First-principles data

crystal & space group & system & theory & remark & result \\
\hline
ZrTi3C2S2 & P3m1 & neutral Ti vacancy (site 3 of 3), 32-atom cell & DFT (r2SCAN) & - & average outward displacement of the defect's nearest neighbors 0.121 angstrom; greatest distance moved by any host atom 0.121 angstrom \\
orthorhombic HgP$_{2}$Sr$_{2}$ & Cmc2$_{1}$, No. 36 & neutral Sr monovacancy (V$_{\mathrm{Sr}}$) (5-fold site), periodic cell with 30 atoms & DFT (r2SCAN) & doubtful: the result may have an error that comes from the set-up or the analysis & average outward displacement of the defect's nearest neighbors 0.098 angstrom \\
rhombohedral Au$_{2}$In$_{2}$Pd$_{3}$ & R$\bar{3}$m, No. 166 & neutral Pd monovacancy (V$_{\mathrm{Pd}}$) (14-fold site), periodic cell with 28 atoms & DFT (r2SCAN) & - & average outward displacement of the defect's nearest neighbors -0.023 angstrom; greatest distance moved by any host atom 0.125 angstrom \\
hexagonal Au$_{4}$BaIn$_{6}$ & P$\bar{6}$m2, No. 187 & neutral Au monovacancy (V$_{\mathrm{Au}}$) (8-fold site), periodic cell with 33 atoms & DFT (r2SCAN) & - & average outward displacement of the defect's nearest neighbors -0.055 angstrom; greatest distance moved by any host atom 0.098 angstrom \\
monoclinic Bi$_{2}$Br$_{2}$MgMnS$_{4}$ & C2/m, No. 12 & neutral Br monovacancy (V$_{\mathrm{Br}}$), periodic cell with 30 atoms & DFT (r2SCAN) & not the ground state & average outward displacement of the defect's nearest neighbors 0.284 angstrom; greatest distance moved by any host atom 0.287 angstrom \\
triclinic AsF$_{6}$HK$_{2}$ & P1, No. 1 & neutral F monovacancy (V$_{\mathrm{F}}$) (site 2 of 6), periodic cell with 30 atoms & hybrid DFT (HSE06) & - & average outward displacement of the defect's nearest neighbors -0.164 angstrom; greatest distance moved by any host atom 0.649 angstrom \\
Mg6RhAg & I4/mmm & neutral Rh-on-Mg antisite (13-fold site), 72-atom cell & DFT (r2SCAN) & - & average outward displacement of the defect's nearest neighbors -0.093 angstrom; greatest distance moved by any host atom 0.192 angstrom \\
CdFe2O4 & I41/amd & neutral Cd vacancy, 28-atom cell & DFT (r2SCAN) & - & average outward displacement of the defect's nearest neighbors 0.047 angstrom; greatest distance moved by any host atom 0.067 angstrom \\
triclinic Sc$_{3}$Si$_{5}$ & P1, No. 1 & neutral Si monovacancy (V$_{\mathrm{Si}}$) (3-fold site), periodic cell with 32 atoms & DFT (r2SCAN) & - & average outward displacement of the defect's nearest neighbors -0.190 angstrom; greatest distance moved by any host atom 0.339 angstrom \\
tetragonal Si$_{2}$VZr$_{2}$ & P4/mbm, No. 127 & neutral Zr monovacancy (v$_{\mathrm{Zr}}$), periodic cell with 30 atoms & DFT (r2SCAN) & - & average outward displacement of the defect's nearest neighbors -0.074 angstrom; greatest distance moved by any host atom 0.145 angstrom \\
rhombohedral AlN$_{7}$Sc$_{4}$Y$_{2}$ & R$\bar{3}$m, No. 166 & neutral N monovacancy (V$_{\mathrm{N}}$) (site 2 of 4), periodic cell with 42 atoms & DFT (r2SCAN) & - & average outward displacement of the defect's nearest neighbors 0.103 angstrom; greatest distance moved by any host atom 0.104 angstrom \\
tetragonal CrK$_{3}$O$_{8}$ & I$\bar{4}$2m, No. 121 & neutral K monovacancy (V$_{\mathrm{K}}$) (8-fold site), periodic cell with 24 atoms & DFT (r2SCAN) & - & average outward displacement of the defect's nearest neighbors 0.040 angstrom; greatest distance moved by any host atom 0.182 angstrom \\
monoclinic Ag$_{4}$In$_{8}$Sr & C2/m, No. 12 & neutral Ag-on-In antisite (Ag$_{\mathrm{In}}$) (10-fold site), periodic cell with 26 atoms & DFT (r2SCAN) & - & average outward displacement of the defect's nearest neighbors -0.070 angstrom; greatest distance moved by any host atom 0.149 angstrom \\
tetragonal Ge$_{3}$La$_{2}$MnRh$_{4}$ & P$\bar{4}$m2, No. 115 & neutral Rh monovacancy (V$_{\mathrm{Rh}}$) (site 3 of 3), periodic cell with 30 atoms & DFT (r2SCAN) & not the ground state & average outward displacement of the defect's nearest neighbors -0.132 angstrom; greatest distance moved by any host atom 0.367 angstrom \\
triclinic Al$_{9}$Cu$_{2}$Pt$_{4}$ & P$\bar{1}$, No. 2 & neutral Al-on-Cu antisite (Al$_{\mathrm{Cu}}$), periodic cell with 30 atoms & DFT (r2SCAN) & - & average outward displacement of the defect's nearest neighbors 0.048 angstrom; greatest distance moved by any host atom 0.117 angstrom \\
orthorhombic Co$_{13}$Ni$_{3}$ & Amm2, No. 38 & neutral Ni monovacancy (V$_{\mathrm{Ni}}$) (next to 9 Co and 3 Ni), periodic cell with 32 atoms & DFT (r2SCAN) & - & average outward displacement of the defect's nearest neighbors -0.033 angstrom; greatest distance moved by any host atom 0.074 angstrom \\